Calculated properties

WSi2 (I4/mmm), H trapped at a vacancy of Si, H next to 1 W and 4 Si; DFT (r2SCAN) (remark: not checked against measurements); binding energy of interstitial H to the vacancy (positive if they attract, without zero-point energy): 1.76 eV; binding energy of interstitial H to the vacancy (positive if they attract, with zero-point energy): 1.82 eV
Ti5Si3 (P63/mcm, #193), hydrogen trapped by the titanium vacancy, minimum-energy V_Ti site, H neighbors: 5 Ti; RPBE on rescaled r2SCAN geometries (remark: not checked against measurements; includes the vacancy's move to another kind of site; a site further from the vacancy may bind it more); binding energy of interstitial H to the vacancy (positive if they attract, without zero-point energy): -0.40 eV; binding energy of interstitial H to the vacancy (positive if they attract, with zero-point energy from r2SCAN): -0.42 eV
NiSi2 (Fm-3m), H trapped at a vacancy of Ni, H next to 2 Si; PBEsol on rescaled r2SCAN geometries (remark: not checked against measurements); binding energy of interstitial H to the vacancy (positive if they attract, without zero-point energy): 0.50 eV; binding energy of interstitial H to the vacancy (positive if they attract, with zero-point energy from r2SCAN): 0.47 eV